Sc3Mg12Zr (space group P4/mmm) by r2SCAN meta-GGA -> mean Bader basin volume (Sc) 18.3 Å³, mean Bader basin volume (Mg) 20.2 Å³, mean Bader basin volume (Zr) 64.5 Å³
K2ScCrSe4 (space group P2/m) by r²SCAN+rVV10 -> mean Bader basin volume (K) 20.6 Å³, mean Bader basin volume (Sc) 10.7 Å³, mean Bader basin volume (Cr) 11.3 Å³, mean Bader basin volume (Se) 33.1 Å³
Ta5Ru6Sn (space group P2/m) by r2SCAN meta-GGA -> mean Bader basin volume (Ta) 13.5 Å³, mean Bader basin volume (Ru) 17.8 Å³, mean Bader basin volume (Sn) 15.3 Å³
MgCu7 (space group Fm-3m) by r2SCAN meta-GGA -> mean Bader basin volume (Mg) 5.0 Å³, mean Bader basin volume (Cu) 13.1 Å³
KNa5I6 (space group C2/m) by r²SCAN+rVV10 -> mean Bader basin volume (K) 21.1 Å³, mean Bader basin volume (Na) 10.4 Å³, mean Bader basin volume (I) 56.6 Å³
Ba2MgIrO6 (space group Fm-3m) by r2SCAN meta-GGA -> mean Bader basin volume (Ba) 20.9 Å³, mean Bader basin volume (Mg) 4.7 Å³, mean Bader basin volume (Ir) 10.3 Å³, mean Bader basin volume (O) 12.5 Å³
Mg2Pt9In (space group P4/mmm) by r2SCAN meta-GGA -> mean Bader basin volume (Mg) 4.9 Å³, mean Bader basin volume (Pt) 18.2 Å³, mean Bader basin volume (In) 12.7 Å³
YPt4Al3 (space group R-3m) by r2SCAN meta-GGA -> mean Bader basin volume (Y) 15.0 Å³, mean Bader basin volume (Pt) 25.8 Å³, mean Bader basin volume (Al) 5.4 Å³
orthorhombic perovskite KCaF3 by r2SCAN meta-GGA -> mean Bader basin volume (K) 19.6 Å³, mean Bader basin volume (Ca) 11.5 Å³, mean Bader basin volume (F) 17.2 Å³
ScZr3C2S2 (space group P3m1) by r2SCAN meta-GGA -> mean Bader basin volume (Sc) 9.9 Å³, mean Bader basin volume (Zr) 12.7 Å³, mean Bader basin volume (C) 15.9 Å³, mean Bader basin volume (S) 22.0 Å³
Ca2Pt4InGa3 (space group P-4m2) by r2SCAN meta-GGA -> mean Bader basin volume (Ca) 13.7 Å³, mean Bader basin volume (Pt) 25.7 Å³, mean Bader basin volume (In) 18.2 Å³, mean Bader basin volume (Ga) 15.0 Å³
Sc5Si2Sb (space group I4/mcm) by r2SCAN meta-GGA -> mean Bader basin volume (Sc) 13.9 Å³, mean Bader basin volume (Si) 28.4 Å³, mean Bader basin volume (Sb) 39.8 Å³
BiNb6S8 (space group P-3) by r2SCAN meta-GGA -> mean Bader basin volume (Bi) 29.4 Å³, mean Bader basin volume (Nb) 13.3 Å³, mean Bader basin volume (S) 20.5 Å³
CaRhIn6 (space group P4/mmm) by r2SCAN meta-GGA -> mean Bader basin volume (Ca) 17.2 Å³, mean Bader basin volume (Rh) 22.0 Å³, mean Bader basin volume (In) 26.7 Å³
Ti3Sn (space group Cmcm) by r2SCAN meta-GGA -> mean Bader basin volume (Ti) 14.5 Å³, mean Bader basin volume (Sn) 28.5 Å³
YGaF6 (space group C2/m) by r²SCAN+rVV10 -> mean Bader basin volume (Y) 12.6 Å³, mean Bader basin volume (Ga) 6.4 Å³, mean Bader basin volume (F) 13.6 Å³
Hf4ZrMnSb2 (space group I4/mcm) by r2SCAN meta-GGA -> mean Bader basin volume (Hf) 17.4 Å³, mean Bader basin volume (Zr) 17.8 Å³, mean Bader basin volume (Mn) 19.6 Å³, mean Bader basin volume (Sb) 29.9 Å³
MgNi4B4 (space group P4_2/n) by r2SCAN meta-GGA -> mean Bader basin volume (Mg) 5.9 Å³, mean Bader basin volume (Ni) 11.2 Å³, mean Bader basin volume (B) 9.5 Å³
(NH4)2InF5 (space group C2/c) by r²SCAN+rVV10 -> mean Bader basin volume (N) 16.6 Å³, mean Bader basin volume (H) 2.4 Å³, mean Bader basin volume (In) 11.2 Å³, mean Bader basin volume (F) 16.3 Å³
Sc2Cu4Zn5 (space group Fmmm) by r2SCAN meta-GGA -> mean Bader basin volume (Sc) 12.2 Å³, mean Bader basin volume (Cu) 16.1 Å³, mean Bader basin volume (Zn) 15.8 Å³
Mg8IrGa2 (space group C2/m) by r2SCAN meta-GGA -> mean Bader basin volume (Mg) 7.6 Å³, mean Bader basin volume (Ir) 59.1 Å³, mean Bader basin volume (Ga) 46.7 Å³
Fe4Ni5Rh4 (space group I4/m) by r2SCAN meta-GGA -> mean Bader basin volume (Fe) 10.3 Å³, mean Bader basin volume (Ni) 11.3 Å³, mean Bader basin volume (Rh) 15.3 Å³
Sr2YPt4Ge3 (space group P-4m2) by r2SCAN meta-GGA -> mean Bader basin volume (Sr) 18.1 Å³, mean Bader basin volume (Y) 15.4 Å³, mean Bader basin volume (Pt) 26.0 Å³, mean Bader basin volume (Ge) 18.4 Å³
Cr2Pd6Pt (space group Fmmm) by r2SCAN meta-GGA -> mean Bader basin volume (Cr) 10.4 Å³, mean Bader basin volume (Pd) 15.7 Å³, mean Bader basin volume (Pt) 17.5 Å³
MgMnS2 (space group R3m) by r2SCAN meta-GGA -> mean Bader basin volume (Mg) 6.3 Å³, mean Bader basin volume (Mn) 14.2 Å³, mean Bader basin volume (S) 34.0 Å³
Ir2FeGa (space group P4/mmm) by r2SCAN meta-GGA -> mean Bader basin volume (Ir) 17.9 Å³, mean Bader basin volume (Fe) 9.3 Å³, mean Bader basin volume (Ga) 9.7 Å³
Lu2Ni3Si5 (space group Ibam) by r2SCAN meta-GGA -> mean Bader basin volume (Lu) 13.7 Å³, mean Bader basin volume (Ni) 14.2 Å³, mean Bader basin volume (Si) 14.7 Å³
Pa4H15 (space group I-43d) by r2SCAN meta-GGA -> mean Bader basin volume (Pa) 18.5 Å³, mean Bader basin volume (H) 6.5 Å³
ScIr7 (space group Fm-3m) by r2SCAN meta-GGA -> mean Bader basin volume (Sc) 8.4 Å³, mean Bader basin volume (Ir) 15.4 Å³
Pd5CdSe (space group P4/mmm) by r2SCAN meta-GGA -> mean Bader basin volume (Pd) 16.8 Å³, mean Bader basin volume (Cd) 14.8 Å³, mean Bader basin volume (Se) 15.8 Å³
Ca2Au3Al (space group Fmmm) by r2SCAN meta-GGA -> mean Bader basin volume (Ca) 13.7 Å³, mean Bader basin volume (Au) 31.4 Å³, mean Bader basin volume (Al) 12.5 Å³
GdZnAl (space group P6_3/mmc) by r2SCAN meta-GGA -> mean Bader basin volume (Gd) 19.1 Å³, mean Bader basin volume (Zn) 24.0 Å³, mean Bader basin volume (Al) 19.9 Å³